First-principles data

crystal & space group & theory & wavenumber of the highest-lying longitudinal polar phonon [cm⁻¹] \\
\hline
AgAlSiTe4 & I-4 & r2SCAN and r2SCAN+rVV10 & 369 \\